Computed values

## oxygen-vacancy–nitrogen complex near the interface of an amorphous Hf0.5Zr0.5O2 film on amorphous SiO2, 1.2 Å deep in a-Hf0.5Zr0.5O2, measured from interface 1
HSE06 hybrid DFT results
remark: one site in one model; shallow levels aren't counted; the passivant doesn't stay bonded at the defect; the defect moves or rebonds away from this site; includes a wider rearrangement of the stack; a more oxidized form may be more stable
lowest-formation-energy charge state with the Fermi level at the valence band edge of amorphous Hf0.5Zr0.5O2: 5 e
stable charge q with the Fermi energy at the amorphous Hf0.5Zr0.5O2 conduction-band edge: -1 e